| formula | system | functional | remark | sublimation enthalpy at 298 K [kJ/mol] |
|---|---|---|---|---|
| solid Pt(C8H8F6NO2)2 (C8H8F6NO2 has SMILES COCCN=C(C=C([O-])C(F)(F)F)C(F)(F)F) | molecular crystal, P-1, Z = 2 per primitive cell, hypothetical packing taken from the Pd analogue, ordered model of a disordered structure | r2SCAN-D4//rev-vdW-DF2 | the same calculation in rev-vdW-DF2 missed its lab check on differences between like compounds | 131.8 |
| sublimation 1/2 Hf2(C6H15NSi)2(NMe2)4(s) → HfC10H27N3Si(g) (C6H15NSi has SMILES CC(C)(C)[Si](C)(C)[N-2]) | crystalline molecular solid, P21/c symmetry, primitive-cell Z = 2 | r2SCAN+rVV10//rev-vdW-DF2 | the same calculation in rev-vdW-DF2 missed its lab check on differences between like compounds | 363.0 |
| sublimation 1/2 Al2(C8H15N2)2(Et)4(s) → AlC12H25N2(g) (C8H15N2 has SMILES CCC(C)N=C1CCC[N-]1) | crystalline molecular solid, P21/c symmetry, primitive-cell Z = 2 | r2SCAN-D4//rev-vdW-DF2 | the same calculation in rev-vdW-DF2 missed its lab check on differences between like compounds | 125.9 |
| solid Ir(C5Me5)(cod) | molecular crystal, space group P21/c, 4 formula units per primitive cell, hypothetical packing copied from the Co analogue | rev-vdW-DF2 | this method missed its lab check on differences between like compounds; this functional's sublimation energies depend on the pseudopotentials | 107.5 |